Calculated properties

[DFT (r2SCAN)] germanium telluride (GeTe) (R3m, #160), polar rhombohedral, tensile loading along [10-1-1] with the other five stress components relaxed: transverse strain perpendicular to the loading direction and to [-12-10] at 7.5% tensile strain = -1.0 %, transverse strain perpendicular to the loading direction and to [-12-10] at 8.8% tensile strain = -1.1 %, transverse strain perpendicular to the loading direction and to [-12-10] at 10% tensile strain = -1.2 %, transverse strain perpendicular to the loading direction and to [-12-10] at 12.5% tensile strain = -1.3 %
[r2SCAN+rVV10] (10-14) FeCl2 surface, top Fe atom (originally bonded to 5 Cl) carrying 1 NH3, surface unit cell of 1.50 nm²: Bader charge on Fe = 1.34 e, summed ligand Bader charge = 0.11 e, Δz of the Fe atom (positive outward) = 0.26 angstrom, d_min(Fe–surface) = 2.38 angstrom, number of remaining Fe–surface bonds = 5
[DFT (LDA)] w-Al0.75Sc0.25N with 2.08% As on the anion sublattice, zero stress, one Al36Sc12N47As SQS supercell, coherent switching path through the planar layered-hexagonal structure (remark: the same calculation in r2SCAN+rVV10 missed its lab check; real films switch at far lower fields): intrinsic Ec from the steepest slope of the path (forward) = 15.6 MV/cm, intrinsic coercive field from max. dE/dP along the path, backward switching = 15.0 MV/cm
[CCSD(T)//ωB97X-D3(BJ)] gas-phase dissociative ionization e⁻ + HiPr-fmd → CH3CHNHCHNCH(CH3)2⁺ + CH3 + 2 e⁻, parent molecule: N,N'-diisopropylformamidine: 0 K thermochemical limit for the reaction = 9.19 eV
[rev-vdW-DF2 on r2SCAN+rVV10 geometries] TiSi2O6 in non-crystalline form, one Xe atom, min.-energy site, 1 cell, d(center–nearest atom) = 3.24 Å in pristine glass, min. contact d(Xe···O) = 3.39 Å (remark: not checked against measurements; a learned potential made the glass; bonds of the glass change): energy of solution from the gas phase (negative if energetically favourable) = -0.28 eV
[hybrid DFT (HSE06)] α-alumina (R-3c, #167), Ga_Al-V_Al associate, charge 0, spin 3/2, about C1 symmetry, nucleus: O with 2 Al at 1.87 to 1.93 Å and 1 Ga at 2.03 Å, with the most spin (remark: a state with opposed spins is lower; the ground state is unsure): ¹⁷O A_iso = -16.0 MHz, ¹⁷O anisotropic hfi parameter (A∥ − a)/2 = -40.5 MHz, ¹⁷O quadrupolar coupling constant CQ = -13.2 MHz, nuclear quadrupole coupling asymmetry η = 0.21, atomic spin population (Voronoi partitioning) = 0.786 electrons, s-projected spin magnetization within the atom's PAW sphere = 0.012 electrons
[r2SCAN on r2SCAN+rVV10 geometries] hydroxylated (-111) surface of monoclinic HfO2 with 2.3 terminal and 2.3 bridging OH groups per nm², C atom (bonded to 3 H and C) of intact adsorbed HNEtMe, surface coverage 0.76 nm⁻²: ground-state Bader charge of C = -0.07 e, Bader charge of C with the core hole (hole charge included) = -1.12 e, screening electrons gained by the adsorbate with the core hole (Bader count, which overstates charge transfer) = 0.09
[r2SCAN on HSE06 geometries] cubic Y2O3 (Ia-3), Ge on Y's site next to interstitial H, charge +1, spin 1/2, on the Y site with 6 O at a mean 2.28 Å, about C1 symmetry, nucleus: Ge with 3 O at 1.81 to 1.85 Å, part of the defect and with the most spin (remark: this charge is never the stable one; the isotropic part lacks core polarization): isotropic ⁷³Ge hyperfine constant = -586 MHz, ⁷³Ge axial hyperfine parameter b (defined by A∥ = a + 2b) = -17.4 MHz
[transition-state theory with Eckart tunneling on ωB97M-V//ωB97X-D3(BJ)] gas-phase reaction Hf(N(CH3)2)3Cp + cyclo[NHSiH2NHSiH2] → Hf(NHSiH2NHSiH2(cyclo[CHCHCHCHCH]))(N(CH3)2)3, second reactant: a molecular model of a silazane ring of two Si; surface modeled: silicon nitride (remark: not checked against measurements; another of the model's groups binds in the highest saddle, which may lie too low; a structure keeps a stray imaginary mode; part of the path wasn't followed, so the barrier may be higher): common logarithm of the limiting high-pressure reaction probability per collision at 100 °C = -16.9, common logarithm of the limiting high-pressure reaction probability per collision at 200 °C = -14.9, common logarithm of the limiting high-pressure reaction probability per collision at 300 °C = -13.5, common logarithm of the limiting high-pressure reaction probability per collision at 400 °C = -12.5
[r2SCAN+rVV10] amorphous SiO2 of low density, reaction Si-O + NH3 → Si-NH2 + H-O of one molecule with one Si-O bond, at one 1.63 Å bond picked as typical, with the attacked Si bonded to 4 O, and the leaving O to 2 Si at an angle of 136° to the bond, in the product (remark: the glass is a bond-switching model): distance between the attacked Si and the leaving O = 3.54 angstrom, Si···N separation of the attacked centre and the guest molecule's N = 1.72 angstrom, N(molecule)–H(transferred) distance = 1.64 angstrom, distance between the leaving O and the transferred H = 1.00 angstrom
[RPBE//rev-vdW-DF2] RuO4* dissociating into RuO3* and O* on Ru/Si-terminated RuSi (CsCl type) (110) precovered with 16.5 Ru per square nanometre, 0.97 nm² surface supercell (remark: the surface itself rearranges; the program warned about an electronic state): saddle-point energy with respect to the gaseous reactant = -5.31 eV, TS energy shift, covered minus clean surface, gas-referenced = -3.00 eV
[rev-vdW-DF2] Ru(CH2CHCH2)2(cod) adsorbed on Ru(0001) precovered with 7.5 CO per nm², 1.59 nm² cell, cod: 1,5-cyclooctadiene (remark: this method missed its lab check on clean surfaces): chemisorption or physisorption energy (negative if bound) = -1.72 eV